DFT results

perturbation theory (r²SCAN) predicts that Cd2Te3O8 (P1) has a high-frequency dielectric constant used as input to AMSET of 3.7. perturbation theory (r²SCAN) predicts that Ba3Th3Au6Sb8 (R3) (temperature: 300, bands: hse06, carriers: holes, doping: 19) has a high-frequency dielectric constant used as input to AMSET of 23.3. perturbation theory (r²SCAN) gives Pb2 S5 (C2) (temperature: 300, bands: hse06, carriers: holes, doping: 19) a high-frequency dielectric constant used as input to AMSET of 8.9. perturbation theory (r²SCAN) gives ThSnNSeI (Pmmn) (temperature: 600, bands: hse06, carriers: holes, doping: 19) a high-frequency dielectric constant used as input to AMSET of 10.6. perturbation theory (r²SCAN) gives TlScSe2 (P63/mmc) (temperature: 900, bands: hse06, carriers: electrons, doping: 19) a high-frequency dielectric constant used as input to AMSET of 8.8. perturbation theory (r²SCAN) gives sulvanite-type Cu₃TaTe₄ (temperature: 300, bands: hse06, carriers: electrons, doping: 19) a high-frequency dielectric constant used as input to AMSET of 8.9. perturbation theory (r²SCAN) gives Au1 In1 Zr1 (F4̄3m) (temperature: 900, bands: hse06, carriers: holes, doping: 19) a high-frequency dielectric constant used as input to AMSET of 20.7. perturbation theory (r²SCAN) gives TlSe-type TlInS₂ (temperature: 600, bands: hse06, carriers: electrons, doping: 19) a high-frequency dielectric constant used as input to AMSET of 6.9. perturbation theory (r²SCAN) gives Sc2 Te3 (Fddd) (temperature: 600, bands: hse06, carriers: holes, doping: 19) a high-frequency dielectric constant used as input to AMSET of 11.2. perturbation theory (r²SCAN) gives Ba1 Bi1 Na1 (P6̄2m) a high-frequency dielectric constant used as input to AMSET of 9.5. perturbation theory (r²SCAN) gives rock-salt SrPo (temperature: 300, bands: hse06, carriers: electrons, doping: 19) a high-frequency dielectric constant used as input to AMSET of 6.2. perturbation theory (r²SCAN) gives Ag2AuSn5P6 (Cm) a high-frequency dielectric constant used as input to AMSET of 17.2. perturbation theory (r²SCAN) gives O8 Pd3 Sn1 (Pmn2₁) a high-frequency dielectric constant used as input to AMSET of 13.9. perturbation theory (r²SCAN) gives As1 Hg1 P1 (P4₁2₁2) (temperature: 600, bands: hse06, carriers: electrons, doping: 19) a high-frequency dielectric constant used as input to AMSET of 13.3. perturbation theory (r²SCAN) predicts that Au1 Ca2 P1 (P2₁/m) (temperature: 600, bands: hse06, carriers: electrons, doping: 19) has a high-frequency dielectric constant used as input to AMSET of 12.4. perturbation theory (r²SCAN) gives cubic Hf3N4 (I-43d) a high-frequency dielectric constant used as input to AMSET of 10.1.